HSE06 ΔSCF on r2SCAN+rVV10 geometries run on pristine monoclinic HfO2(001), N atom (bonded to 2 C and Hf, and to Hf of the surface; N-C 1.47 Å, N-Hf 2.29 Å, N-surface Hf 2.22 Å) of intact adsorbed HfCp(NMe2)3, coverage 0.95 per nm² (remark: its lab check passed, but had no case like this; the surface is metastable, as it has a lower form; partly dissociated, with a bond stretched by over 18%; a bond of the surface opens) finished: N 1s core ionization energy (relative to the vacuum level of the surface with no adsorbate, calibrated using one experimental peak) = 403.28 eV
HSE06 ΔSCF on r2SCAN+rVV10 geometries run on amorphous Si3N4 terminated with 4.3 F and 4.3 NH per nm², surface N atom (bonded to H and 2 Si, and to Al of the adsorbate; 0.8 Å below the adsorbate-free surface's top heavy atom) beside intact adsorbed AlMe2Cl, coverage 0.86 per nm² (remark: its lab check passed, but had no case like this; one small patch, and a learned potential made the glass; the surface is metastable, as it has a lower form) finished: N 1s core ionization energy (relative to the vacuum level of the surface with no adsorbate, calibrated using one experimental peak) = 403.79 eV, N 1s core-level shift with respect to the substrate line = 0.88 eV
HSE06 ΔSCF on r2SCAN+rVV10 geometries run on bare GaAs(110), N atom (bonded to 2 C and Zr, and to Ga of the surface; one of 2 alike) of intact adsorbed Zr(NMe2)4, coverage 0.74 per nm² (remark: its lab check passed, but had no case like this) finished: N 1s core ionization energy (relative to the vacuum level of the surface with no adsorbate, calibrated using one experimental peak) = 403.72 eV
RPBE ΔSCF on r2SCAN+rVV10 geometries run on uncovered (111) face of copper, N atom (bonded to 2 H and C, and to Cu of the surface) of intact adsorbed tBuNH2, coverage 1.14 per nm² (remark: its lab check passed, but had no case like this) finished: BE(N 1s) relative to the Fermi edge with single-line experimental calibration = 399.54 eV
HSE06 ΔSCF on r2SCAN+rVV10 geometries run on AlN(10-10) with coadsorbed NH2 and H, one on each first-layer Al and N atom, respectively, surface N atom (bonded to 2 H and Al, and to Zr of the adsorbate; 0.1 Å above the adsorbate-free surface's top heavy atom; one of 2 alike) beside intact adsorbed ZrCl4, coverage 1.08 per nm² (remark: its lab check passed, but had no case like this) finished: N 1s core ionization energy (relative to the vacuum level of the surface with no adsorbate, calibrated using one experimental peak) = 402.67 eV, N 1s core-level shift with respect to the substrate line = 1.73 eV
HSE06 ΔSCF on r2SCAN+rVV10 geometries run on hydroxylated monoclinic ZrO2(-111), with 4.5 bridging OH per nm², N atom (bonded to H, C and Si, and to Zr of the surface) of intact adsorbed SiH2(NHtBu)2, coverage 0.75 per nm² (remark: its lab check passed, but had no case like this; a bond of the surface opens) finished: N 1s core ionization energy (relative to the vacuum level of the surface with no adsorbate, calibrated using one experimental peak) = 403.06 eV
r2SCAN ΔSCF on r2SCAN+rVV10 geometries run on uncovered (110) face of tantalum, N atom (in C6H18N3Ti; bonded to 2 C and Ti) of the adsorbed product of the step Ti(NMe2)4 → Ti(NMe2)3* + NMe2*, coverage 0.81 per nm² (remark: its lab check passed, but had no case like this; the product may have lower forms) finished: BE(N 1s) relative to the Fermi edge with single-line experimental calibration = 398.04 eV
PBEsol ΔSCF on r2SCAN+rVV10 geometries run on uncovered (111) face of platinum, N atom (bonded to 2 C and Hf, and to Pt of the surface; one of 3 alike) of intact adsorbed HfCp(NMe2)3, coverage 0.94 per nm² (remark: its lab check passed, but had no case like this) finished: BE(N 1s) relative to the Fermi edge with single-line experimental calibration = 398.92 eV